Computed values

With TASK on r²SCAN geometries, we obtain for β-Ga$_2$O$_3$:Ta (C2/m, [Ta] = 9.5×10²⁰ cm⁻³, on 2.5% of Ga sites) (charge-neutral periodic doping, site bonded to 6 oxygen atoms, cell fixed to the undoped r2SCAN lattice, no spin-orbit interaction) (remark: not checked against measurements) a mean energy of the second-lowest majority-spin Ta d level in the conduction band (above the valence band edge) of 5.20 eV, a bottom of the second-lowest majority-spin Ta d level in the conduction band (above the valence band edge) of 5.18 eV, a top of the second-lowest majority-spin Ta d level in the conduction band (above the valence band edge) of 5.21 eV, a filling of the second-lowest majority-spin Ta d level in the conduction band of 0.0 % and a share on Ta of the second-lowest majority-spin Ta d level in the conduction band of 77 %.

Calculations on Ta-doped InGaZnO$_4$ (R3m, 25% of Zn sites substituted, 3.1×10²¹ cm⁻³) (gallium and zinc occupying different crystal layers, neutral dopant superlattice, r2SCAN cell parameters of the undoped host, site symmetry m (C$_s$), SOC excluded) with DFT (r2SCAN) (remark: not checked against measurements; another form is close in energy, and other methods may prefer it; the valence band edge is ill-defined) yield a mean energy of the second-lowest majority-spin Ta d level in the conduction band (above the valence band edge) of 4.24 eV, a bottom of the second-lowest majority-spin Ta d level in the conduction band (above the valence band edge) of 3.75 eV, a top of the second-lowest majority-spin Ta d level in the conduction band (above the valence band edge) of 4.58 eV, a filling of the second-lowest majority-spin Ta d level in the conduction band of 13 % and a share on Ta of the second-lowest majority-spin Ta d level in the conduction band of 53 %.

Calculations on Ta-doped β-Ga$_2$O$_3$ (C2/m, 4.17% of Ga sites substituted, 1.6×10²¹ cm⁻³) (charge-neutral periodic doping, site bonded to 6 oxygen atoms, cell fixed to the undoped r2SCAN lattice, no spin-orbit interaction) with LAK on r²SCAN geometries (remark: not checked against measurements) yield a mean energy of the second-lowest majority-spin Ta d level in the conduction band (above the valence band edge) of 5.00 eV, a bottom of the second-lowest majority-spin Ta d level in the conduction band (above the valence band edge) of 4.86 eV, a top of the second-lowest majority-spin Ta d level in the conduction band (above the valence band edge) of 5.25 eV, a filling of the second-lowest majority-spin Ta d level in the conduction band of 0.0 % and a share on Ta of the second-lowest majority-spin Ta d level in the conduction band of 72 %.